First-principles data

1. cubic Ni3AuN (Pm-3m, No. 221), face: (1 0 0): DFT-r2SCAN surface energy of the lowest termination of (100) 1.30 J/m², work function of the lowest termination of (100) 5.02 eV